Relaxed structures from a DFT study of Al on Si's site at the Si core of the Frank partial of vacancy type in SiC (P63mc)

They can include metastable forms and reference structures, such as a clean host or a free molecule. Learned potentials proposed many of the starting structures, and made any amorphous part.

The defect in the perfect supercell (AlC384Si383, charge +1), relaxed in r2SCAN:
768
Lattice="15.992 -20.1532 0 15.992 20.1532 0 0 0 12.3107" pbc="T T T"
C 15.99 -18.181 -0.001
Si 17.756 -17.622 0.005
C 17.778 -15.724 0.002
C 10.66 -13.224 -0.001
C 15.991 -13.222 0
C 21.321 -13.225 0.001
Si 14.214 -12.592 -0.001
Si 19.544 -12.592 0
C 8.883 -10.7 0
C 14.214 -10.697 0
C 19.545 -10.698 0
Si 10.66 -10.075 0.001
Si 15.991 -10.074 0.001
Si 21.322 -10.075 0.001
C 10.66 -8.186 0
C 15.991 -8.185 0
C 21.322 -8.187 0
Si 7.107 -7.557 0.001
Si 12.437 -7.555 0.001
Si 17.768 -7.555 0
Si 23.099 -7.556 0
C 7.107 -5.663 0.001
C 12.437 -5.661 0
C 17.768 -5.661 -0.001
Si 5.329 -5.039 0.001
Si 10.66 -5.037 0
Si 15.991 -5.037 -0.001
C 5.331 -3.151 0.002
C 10.661 -3.149 0.001
C 15.991 -3.149 0
C 21.322 -3.149 -0.001
Si 3.55 -2.519 0.001
Si 8.883 -2.518 0.001
Si 14.214 -2.518 0
C 3.552 -0.626 0.004
C 8.885 -0.624 0.003
C 14.214 -0.624 0.001
C 19.545 -0.624 0
Al 0.001 -0.003 0.008
Si 5.326 0 0.006
Si 10.661 0.001 0.003
Si 15.991 0.001 0.001
Si 21.322 0.001 0
Si 26.654 0.001 -0.001
C 5.328 1.889 0.003
C 10.66 1.889 0.002
C 15.991 1.888 0
C 21.322 1.889 -0.001
Si 7.105 2.52 0.003
Si 12.437 2.52 0.002
Si 17.768 2.52 0
Si 23.099 2.521 -0.001
Si 28.434 2.521 -0.001
C 7.106 4.415 0.002
C 12.437 4.414 0
C 17.768 4.414 -0.001
C 28.43 4.418 -0.001
Si 5.328 5.04 0.001
Si 10.659 5.039 0
Si 15.991 5.038 -0.001
C 10.66 6.926 0.001
C 15.991 6.926 0
C 21.322 6.927 0
Si 8.883 7.558 0
Si 14.214 7.557 0
Si 19.545 7.557 -0.001
Si 24.875 7.559 -0.001
C 8.883 9.453 0
C 14.214 9.451 0
C 19.545 9.451 0
Si 10.66 10.076 0.001
Si 15.991 10.075 0.001
Si 21.322 10.076 0.001
C 10.66 11.964 -0.001
C 15.991 11.962 0
C 21.322 11.963 0.001
Si 12.437 12.595 0
Si 17.767 12.596 0.001
C 17.767 14.488 0.001
C 15.991 17.01 0.001
Si 15.11 -17.622 1.531
C 15.098 -15.723 1.547
Si 13.326 -15.109 1.538
Si 18.657 -15.109 1.538
C 13.324 -13.22 1.539
C 18.658 -13.22 1.542
Si 11.548 -12.592 1.538
Si 16.879 -12.592 1.538
C 11.548 -10.698 1.539
C 16.879 -10.697 1.539
C 22.21 -10.699 1.539
Si 7.995 -10.076 1.54
Si 13.326 -10.074 1.54
Si 18.657 -10.074 1.54
C 7.995 -8.188 1.539
C 13.325 -8.186 1.539
C 18.656 -8.186 1.539
C 23.987 -8.188 1.538
Si 9.772 -7.556 1.54
Si 15.102 -7.555 1.539
Si 20.433 -7.555 1.539
Si 25.764 -7.557 1.538
C 9.772 -5.662 1.54
C 15.102 -5.661 1.539
C 20.433 -5.661 1.538
C 25.764 -5.663 1.537
Si 7.994 -5.038 1.539
Si 13.325 -5.037 1.538
Si 18.656 -5.037 1.538
Si 23.988 -5.038 1.536
C 2.67 -3.159 1.542
C 29.315 -3.16 1.542
C 7.996 -3.15 1.541
C 13.326 -3.149 1.54
C 18.656 -3.149 1.538
C 23.987 -3.15 1.537
Si 6.218 -2.518 1.54
Si 11.549 -2.518 1.54
Si 16.879 -2.518 1.538
Si 22.21 -2.518 1.537
Si 27.541 -2.517 1.536
C 6.22 -0.624 1.543
C 11.549 -0.624 1.541
C 16.88 -0.624 1.539
C 22.209 -0.624 1.538
C 27.527 -0.624 1.545
Si 7.995 0.001 1.542
Si 13.326 0.001 1.541
Si 18.657 0.001 1.539
Si 23.988 0.002 1.539
Si 29.317 -0.003 1.533
C 2.663 1.889 1.541
C 7.995 1.889 1.541
C 13.326 1.889 1.54
C 18.657 1.889 1.538
C 23.987 1.889 1.537
C 29.318 1.89 1.537
Si 4.437 2.52 1.543
Si 9.772 2.52 1.541
Si 15.103 2.52 1.54
Si 20.434 2.52 1.538
Si 25.766 2.521 1.538
C 4.442 4.416 1.541
C 9.772 4.414 1.54
C 15.102 4.414 1.539
C 20.433 4.414 1.538
C 25.764 4.415 1.537
Si 7.994 5.039 1.539
Si 13.325 5.038 1.539
Si 18.656 5.038 1.538
Si 23.988 5.039 1.537
C 7.995 6.927 1.54
C 13.325 6.926 1.539
C 18.656 6.926 1.539
C 23.987 6.927 1.538
Si 6.217 7.559 1.539
Si 11.548 7.558 1.539
Si 16.879 7.557 1.538
Si 22.21 7.558 1.538
C 11.549 9.452 1.539
C 16.88 9.451 1.539
C 22.21 9.452 1.539
Si 7.995 10.077 1.54
Si 13.326 10.075 1.539
Si 18.656 10.076 1.54
C 13.325 11.963 1.538
C 18.656 11.963 1.539
Si 15.103 12.596 1.539
Si 20.434 12.595 1.54
C 15.102 14.488 1.538
C 20.435 14.487 1.54
Si 13.325 15.112 1.537
Si 18.657 15.113 1.538
Si 16.885 17.645 1.548
C 0.932 -0.657 1.614
Si 2.66 -0.007 1.557
C 15.991 -18.264 3.077
Si 17.767 -17.633 3.078
C 17.768 -15.735 3.078
Si 15.989 -15.108 3.077
C 10.66 -13.225 3.077
C 15.992 -13.22 3.08
C 21.322 -13.225 3.079
Si 14.214 -12.592 3.077
Si 19.545 -12.592 3.079
C 8.883 -10.7 3.078
C 14.214 -10.697 3.078
C 19.545 -10.697 3.079
Si 10.66 -10.075 3.079
Si 15.991 -10.074 3.079
Si 21.322 -10.075 3.079
C 10.66 -8.187 3.078
C 15.991 -8.186 3.078
C 21.322 -8.187 3.077
Si 7.107 -7.557 3.079
Si 12.437 -7.555 3.079
Si 17.768 -7.555 3.078
Si 23.099 -7.556 3.077
C 7.107 -5.663 3.079
C 12.437 -5.661 3.078
C 17.768 -5.661 3.077
C 23.098 -5.662 3.076
Si 5.329 -5.038 3.078
Si 10.66 -5.037 3.078
Si 15.991 -5.037 3.077
Si 21.322 -5.038 3.076
Si 26.652 -5.039 3.075
C 5.332 -3.151 3.081
C 26.651 -3.151 3.077
C 10.661 -3.149 3.079
C 15.991 -3.149 3.078
C 21.322 -3.149 3.076
Si 3.554 -2.516 3.078
Si 8.883 -2.518 3.079
Si 14.214 -2.518 3.078
Si 19.545 -2.518 3.076
Si 24.875 -2.518 3.075
C 3.571 -0.623 3.09
C 8.885 -0.624 3.081
C 14.214 -0.624 3.079
C 19.545 -0.624 3.077
C 24.871 -0.624 3.078
C 30.207 -0.626 3.076
Si 0.013 -0.006 3.08
Si 5.336 0.001 3.087
Si 10.661 0.001 3.08
Si 15.991 0.001 3.079
Si 21.322 0.001 3.077
Si 26.649 0.003 3.081
C 5.331 1.89 3.081
C 10.66 1.889 3.079
C 15.991 1.889 3.078
C 21.322 1.889 3.076
C 26.652 1.89 3.077
Si 7.107 2.521 3.081
Si 12.437 2.52 3.079
Si 17.768 2.52 3.078
Si 23.099 2.521 3.077
Si 28.433 2.521 3.075
C 7.107 4.415 3.079
C 12.437 4.414 3.078
C 17.768 4.414 3.077
C 23.099 4.415 3.076
C 28.428 4.416 3.077
Si 5.328 5.04 3.078
Si 10.66 5.039 3.078
Si 15.991 5.038 3.077
Si 21.322 5.039 3.076
Si 26.653 5.04 3.076
C 10.66 6.926 3.078
C 15.991 6.926 3.078
C 21.322 6.927 3.077
Si 8.883 7.558 3.078
Si 14.214 7.557 3.077
Si 19.545 7.558 3.077
Si 24.875 7.559 3.077
C 8.883 9.452 3.078
C 14.214 9.451 3.078
C 19.545 9.451 3.078
Si 10.66 10.076 3.078
Si 15.991 10.075 3.078
Si 21.322 10.076 3.079
C 10.66 11.964 3.077
C 15.991 11.963 3.077
C 21.322 11.964 3.079
Si 12.437 12.594 3.078
Si 17.768 12.595 3.079
C 12.436 14.486 3.078
C 17.768 14.488 3.078
Si 15.989 15.113 3.077
C 15.989 16.993 3.083
Si 14.215 17.634 3.073
Si 15.105 -17.632 4.615
C 15.102 -15.736 4.617
Si 13.326 -15.113 4.614
Si 18.655 -15.113 4.616
C 13.326 -13.224 4.616
C 18.657 -13.224 4.618
Si 11.549 -12.593 4.615
Si 16.88 -12.591 4.617
C 11.549 -10.699 4.617
C 16.88 -10.697 4.617
C 22.21 -10.7 4.617
Si 7.995 -10.076 4.617
Si 13.326 -10.075 4.617
Si 18.657 -10.074 4.618
C 7.995 -8.188 4.617
C 13.325 -8.186 4.617
C 18.656 -8.186 4.617
C 23.987 -8.188 4.616
Si 9.772 -7.556 4.618
Si 15.102 -7.555 4.617
Si 20.433 -7.555 4.617
Si 25.764 -7.558 4.616
C 9.772 -5.662 4.617
C 15.102 -5.661 4.616
C 20.433 -5.661 4.615
C 25.763 -5.663 4.615
Si 7.994 -5.038 4.617
Si 13.325 -5.037 4.616
Si 18.656 -5.037 4.615
Si 23.987 -5.038 4.614
C 23.986 -3.15 4.615
C 29.316 -3.152 4.615
C 2.664 -3.15 4.618
C 7.996 -3.15 4.619
C 13.326 -3.149 4.617
C 18.656 -3.149 4.616
Si 6.219 -2.518 4.618
Si 11.549 -2.518 4.617
Si 16.879 -2.518 4.616
Si 22.209 -2.518 4.614
Si 27.541 -2.518 4.613
C 0.886 -0.623 4.63
C 6.225 -0.624 4.623
C 11.55 -0.624 4.618
C 16.879 -0.624 4.617
C 22.209 -0.624 4.616
C 27.539 -0.624 4.615
Si 2.665 0 4.621
Si 7.998 0.001 4.622
Si 13.326 0.001 4.618
Si 18.656 0.001 4.617
Si 23.986 0.002 4.617
Si 29.321 0 4.614
C 2.664 1.889 4.619
C 7.996 1.889 4.619
C 13.326 1.889 4.617
C 18.656 1.889 4.616
C 23.987 1.889 4.615
C 29.318 1.889 4.614
Si 4.441 2.521 4.62
Si 9.772 2.521 4.619
Si 15.103 2.52 4.617
Si 20.433 2.521 4.616
Si 25.765 2.522 4.616
C 4.441 4.415 4.618
C 9.772 4.415 4.618
C 15.102 4.414 4.617
C 20.433 4.414 4.615
C 25.763 4.416 4.615
Si 7.994 5.039 4.617
Si 13.325 5.038 4.616
Si 18.656 5.038 4.615
Si 23.987 5.039 4.614
C 7.995 6.927 4.618
C 13.325 6.926 4.617
C 18.656 6.926 4.616
C 23.987 6.928 4.616
Si 6.218 7.559 4.617
Si 11.548 7.557 4.616
Si 16.879 7.557 4.616
Si 22.21 7.558 4.616
C 11.548 9.451 4.617
C 16.88 9.451 4.617
C 22.21 9.452 4.617
Si 7.995 10.077 4.617
Si 13.326 10.075 4.617
Si 18.657 10.076 4.617
C 13.325 11.962 4.616
C 18.656 11.963 4.617
Si 15.102 12.594 4.617
Si 20.433 12.596 4.618
C 15.101 14.486 4.617
C 20.433 14.49 4.617
Si 13.325 15.114 4.614
Si 18.655 15.116 4.616
Si 16.877 17.637 4.616
Si 15.991 -20.151 6.157
C 15.989 -18.262 6.155
Si 17.767 -17.633 6.158
C 17.768 -15.737 6.157
Si 15.99 -15.113 6.155
C 10.66 -13.225 6.155
C 15.992 -13.223 6.156
C 21.322 -13.225 6.156
Si 14.214 -12.593 6.154
Si 19.544 -12.593 6.155
C 8.883 -10.7 6.155
C 14.214 -10.698 6.155
C 19.545 -10.698 6.156
Si 10.661 -10.075 6.156
Si 15.991 -10.074 6.156
Si 21.322 -10.075 6.156
C 10.66 -8.187 6.156
C 15.991 -8.185 6.155
C 21.322 -8.187 6.155
Si 7.106 -7.557 6.156
Si 12.437 -7.555 6.156
Si 17.768 -7.555 6.156
Si 23.099 -7.557 6.155
C 7.106 -5.662 6.156
C 12.437 -5.661 6.156
C 17.768 -5.661 6.155
C 23.098 -5.662 6.154
Si 5.328 -5.038 6.156
Si 10.66 -5.037 6.155
Si 15.991 -5.037 6.155
Si 21.322 -5.038 6.153
Si 26.652 -5.039 6.152
C 26.651 -3.151 6.153
C 5.33 -3.15 6.157
C 10.661 -3.149 6.157
C 15.991 -3.149 6.155
C 21.321 -3.149 6.154
Si 3.551 -2.517 6.156
Si 8.884 -2.518 6.156
Si 14.214 -2.518 6.155
Si 19.544 -2.518 6.154
Si 24.875 -2.518 6.152
C 3.556 -0.624 6.16
C 8.887 -0.624 6.159
C 14.215 -0.623 6.156
C 19.544 -0.624 6.155
C 24.874 -0.624 6.154
C 30.204 -0.624 6.154
Si 5.331 0.001 6.16
Si 10.662 0.001 6.159
Si 15.991 0.001 6.156
Si 21.321 0.001 6.155
Si 26.654 0.001 6.154
C 5.33 1.889 6.158
C 10.661 1.889 6.157
C 15.991 1.888 6.155
C 21.321 1.889 6.154
C 26.652 1.889 6.153
Si 7.106 2.521 6.158
Si 12.438 2.52 6.157
Si 17.768 2.52 6.155
Si 23.098 2.521 6.155
Si 28.431 2.521 6.155
C 7.106 4.415 6.157
C 12.437 4.414 6.156
C 17.768 4.414 6.155
C 23.098 4.415 6.154
C 28.429 4.416 6.154
Si 5.328 5.04 6.156
Si 10.66 5.039 6.155
Si 15.991 5.038 6.155
Si 21.321 5.039 6.154
Si 26.653 5.04 6.153
C 10.66 6.926 6.156
C 15.991 6.926 6.155
C 21.322 6.927 6.155
Si 8.883 7.558 6.155
Si 14.214 7.557 6.155
Si 19.545 7.558 6.155
Si 24.875 7.559 6.154
C 8.883 9.452 6.156
C 14.214 9.45 6.155
C 19.545 9.452 6.156
Si 10.66 10.076 6.156
Si 15.991 10.075 6.156
Si 21.322 10.077 6.156
C 10.66 11.964 6.154
C 15.991 11.962 6.155
C 21.322 11.965 6.156
Si 12.437 12.595 6.155
Si 17.768 12.595 6.156
C 12.436 14.488 6.153
C 17.767 14.489 6.156
Si 15.989 15.113 6.154
C 15.989 17 6.155
Si 14.213 17.635 6.152
Si 15.104 -17.632 7.699
C 15.102 -15.736 7.693
Si 13.326 -15.113 7.693
Si 18.654 -15.113 7.696
C 13.326 -13.224 7.694
C 18.657 -13.224 7.695
Si 11.549 -12.593 7.693
Si 16.88 -12.591 7.693
C 11.549 -10.699 7.694
C 16.88 -10.697 7.694
C 22.21 -10.7 7.695
Si 7.995 -10.076 7.695
Si 13.326 -10.075 7.695
Si 18.657 -10.074 7.695
C 7.995 -8.188 7.694
C 13.325 -8.186 7.694
C 18.656 -8.186 7.694
C 23.987 -8.188 7.693
Si 9.772 -7.556 7.695
Si 15.102 -7.555 7.695
Si 20.433 -7.555 7.694
Si 25.764 -7.558 7.694
C 9.772 -5.662 7.695
C 15.102 -5.661 7.694
C 20.433 -5.661 7.693
C 25.763 -5.664 7.692
Si 7.994 -5.038 7.694
Si 13.325 -5.037 7.694
Si 18.656 -5.037 7.693
Si 23.987 -5.038 7.691
C 2.663 -3.15 7.696
C 23.986 -3.15 7.692
C 29.316 -3.153 7.691
C 7.996 -3.15 7.696
C 13.326 -3.149 7.695
C 18.656 -3.149 7.694
Si 6.218 -2.518 7.695
Si 11.549 -2.518 7.695
Si 16.879 -2.518 7.694
Si 22.209 -2.518 7.692
Si 27.54 -2.519 7.691
C 0.885 -0.624 7.682
C 6.223 -0.624 7.696
C 11.55 -0.624 7.697
C 16.88 -0.624 7.694
C 22.208 -0.624 7.692
C 27.538 -0.624 7.691
Si 2.663 0.001 7.7
Si 7.998 0.001 7.698
Si 13.326 0.001 7.696
Si 18.656 0.001 7.695
Si 23.985 0.001 7.692
Si 29.319 0 7.697
C 2.663 1.89 7.697
C 7.995 1.889 7.696
C 13.326 1.889 7.695
C 18.656 1.889 7.694
C 23.986 1.889 7.692
C 29.317 1.889 7.693
Si 4.44 2.521 7.698
Si 9.772 2.521 7.697
Si 15.103 2.52 7.695
Si 20.433 2.521 7.694
Si 25.765 2.522 7.693
C 4.441 4.415 7.696
C 9.772 4.414 7.695
C 15.102 4.414 7.694
C 20.433 4.414 7.693
C 25.763 4.416 7.692
Si 7.994 5.039 7.695
Si 13.325 5.038 7.694
Si 18.656 5.038 7.693
Si 23.987 5.039 7.692
C 7.995 6.927 7.695
C 13.325 6.926 7.695
C 18.656 6.926 7.694
C 23.987 6.928 7.693
Si 6.218 7.559 7.694
Si 11.548 7.557 7.694
Si 16.879 7.557 7.694
Si 22.21 7.558 7.693
C 11.548 9.451 7.694
C 16.88 9.451 7.694
C 22.21 9.452 7.694
Si 7.995 10.077 7.695
Si 13.326 10.075 7.694
Si 18.656 10.076 7.695
C 13.325 11.962 7.693
C 18.656 11.963 7.694
Si 15.102 12.594 7.694
Si 20.433 12.596 7.695
C 15.101 14.485 7.692
C 20.433 14.49 7.695
Si 13.325 15.113 7.691
Si 18.654 15.115 7.695
Si 16.876 17.636 7.692
C 15.989 -18.263 9.233
Si 17.765 -17.632 9.239
C 17.767 -15.735 9.235
Si 15.988 -15.109 9.232
C 10.66 -13.225 9.232
C 15.992 -13.22 9.232
C 21.322 -13.225 9.234
Si 14.214 -12.592 9.232
Si 19.544 -12.592 9.232
C 8.883 -10.7 9.233
C 14.214 -10.697 9.233
C 19.545 -10.697 9.233
Si 10.66 -10.075 9.234
Si 15.991 -10.074 9.234
Si 21.322 -10.075 9.234
C 10.66 -8.187 9.233
C 15.991 -8.186 9.233
C 21.322 -8.187 9.233
Si 7.106 -7.557 9.234
Si 12.437 -7.555 9.234
Si 17.768 -7.555 9.233
Si 23.099 -7.556 9.233
C 7.107 -5.663 9.234
C 12.437 -5.661 9.233
C 17.768 -5.661 9.232
C 23.099 -5.662 9.231
Si 5.328 -5.039 9.233
Si 10.66 -5.037 9.233
Si 15.991 -5.037 9.232
Si 21.322 -5.038 9.231
Si 26.652 -5.039 9.23
C 5.331 -3.151 9.235
C 26.65 -3.152 9.229
C 10.661 -3.149 9.234
C 15.991 -3.149 9.233
C 21.322 -3.149 9.232
Si 3.552 -2.516 9.234
Si 8.883 -2.518 9.234
Si 14.214 -2.518 9.233
Si 19.545 -2.518 9.232
Si 24.874 -2.518 9.229
C 3.567 -0.624 9.23
C 8.885 -0.624 9.236
C 14.215 -0.624 9.234
C 19.545 -0.624 9.232
C 24.869 -0.624 9.228
C 30.204 -0.628 9.232
Si 0.008 -0.004 9.237
Si 5.335 0.002 9.237
Si 10.661 0.001 9.236
Si 15.991 0.001 9.234
Si 21.322 0.001 9.232
Si 26.647 0.002 9.228
C 5.33 1.89 9.236
C 10.66 1.889 9.235
C 15.991 1.889 9.233
C 21.322 1.889 9.232
C 26.651 1.89 9.229
Si 7.106 2.522 9.236
Si 12.437 2.52 9.235
Si 17.768 2.52 9.233
Si 23.099 2.521 9.232
Si 28.432 2.52 9.236
C 7.107 4.415 9.234
C 12.437 4.414 9.233
C 17.768 4.414 9.232
C 23.099 4.415 9.232
C 28.428 4.416 9.231
Si 5.328 5.04 9.234
Si 10.659 5.039 9.233
Si 15.991 5.038 9.232
Si 21.322 5.039 9.232
Si 26.653 5.04 9.231
C 10.66 6.926 9.234
C 15.991 6.926 9.233
C 21.322 6.927 9.232
Si 8.883 7.558 9.233
Si 14.214 7.557 9.233
Si 19.545 7.558 9.232
Si 24.875 7.559 9.232
C 8.883 9.452 9.233
C 14.214 9.451 9.233
C 19.545 9.452 9.233
Si 10.66 10.076 9.233
Si 15.991 10.075 9.234
Si 21.322 10.076 9.234
C 10.659 11.963 9.232
C 15.991 11.963 9.233
C 21.322 11.964 9.233
Si 12.437 12.594 9.232
Si 17.768 12.595 9.234
C 12.435 14.486 9.23
C 17.767 14.488 9.233
Si 15.988 15.111 9.23
C 15.987 16.992 9.228
Si 14.213 17.632 9.23
C 0.93 -0.659 10.694
Si 15.108 -17.622 10.784
C 15.097 -15.723 10.763
Si 13.325 -15.109 10.768
Si 18.656 -15.109 10.773
C 13.323 -13.22 10.771
C 18.657 -13.22 10.771
Si 11.548 -12.592 10.771
Si 16.879 -12.592 10.771
C 11.548 -10.698 10.772
C 16.879 -10.697 10.772
C 22.21 -10.699 10.772
Si 7.995 -10.076 10.773
Si 13.325 -10.074 10.773
Si 18.656 -10.074 10.773
C 7.995 -8.188 10.772
C 13.325 -8.186 10.772
C 18.656 -8.186 10.772
C 23.987 -8.188 10.771
Si 9.772 -7.556 10.773
Si 15.102 -7.555 10.772
Si 20.433 -7.555 10.772
Si 25.764 -7.557 10.771
C 9.772 -5.662 10.772
C 15.102 -5.661 10.772
C 20.433 -5.661 10.771
C 25.764 -5.663 10.77
Si 7.994 -5.038 10.772
Si 13.325 -5.037 10.771
Si 18.656 -5.037 10.771
Si 23.988 -5.038 10.769
C 2.669 -3.159 10.774
C 29.313 -3.161 10.765
C 7.995 -3.15 10.774
C 13.326 -3.149 10.773
C 18.657 -3.149 10.771
C 23.987 -3.15 10.77
Si 6.217 -2.518 10.773
Si 11.549 -2.518 10.773
Si 16.88 -2.518 10.771
Si 22.21 -2.518 10.77
Si 27.539 -2.517 10.766
C 6.22 -0.624 10.776
C 11.55 -0.624 10.774
C 16.88 -0.624 10.772
C 22.209 -0.624 10.771
C 27.523 -0.624 10.759
Si 2.659 -0.003 10.773
Si 7.995 0.001 10.777
Si 13.326 0.001 10.774
Si 18.657 0.001 10.772
Si 23.987 0.001 10.77
Si 29.311 -0.004 10.78
C 2.663 1.89 10.774
C 7.995 1.889 10.774
C 13.326 1.889 10.773
C 18.657 1.889 10.771
C 23.987 1.889 10.77
C 29.317 1.89 10.77
Si 4.437 2.521 10.776
Si 9.772 2.52 10.774
Si 15.103 2.52 10.773
Si 20.434 2.52 10.771
Si 25.765 2.521 10.771
C 4.442 4.416 10.773
C 9.771 4.414 10.773
C 15.102 4.414 10.772
C 20.433 4.414 10.771
C 25.764 4.415 10.771
Si 7.994 5.039 10.773
Si 13.325 5.038 10.772
Si 18.656 5.038 10.771
Si 23.988 5.039 10.77
C 7.995 6.927 10.773
C 13.325 6.926 10.772
C 18.656 6.926 10.772
C 23.987 6.927 10.771
Si 6.217 7.559 10.772
Si 11.548 7.558 10.772
Si 16.879 7.557 10.771
Si 22.21 7.558 10.771
C 11.549 9.451 10.772
C 16.88 9.451 10.772
C 22.21 9.452 10.772
Si 7.995 10.077 10.773
Si 13.326 10.075 10.772
Si 18.656 10.076 10.773
C 13.325 11.963 10.771
C 18.656 11.963 10.772
Si 15.103 12.596 10.773
Si 20.434 12.595 10.773
C 15.102 14.488 10.772
C 20.435 14.487 10.773
Si 13.325 15.112 10.767
Si 18.656 15.112 10.772
Si 16.882 17.642 10.757
Si 15.99 -15.115 12.309
C 23.099 -5.662 12.309
Si 21.322 -5.038 12.309
Si 26.653 -5.038 12.308
C 26.652 -3.15 12.308
Si 19.545 -2.518 12.309
Si 24.876 -2.518 12.308
C 30.114 -0.658 12.307
C 24.873 -0.624 12.309
C 26.652 1.89 12.309
C 23.099 4.415 12.309
Si 21.322 5.038 12.309
Si 26.654 5.04 12.309
C 12.437 14.488 12.309
Si 15.99 15.123 12.309
Si 14.199 17.642 12.305
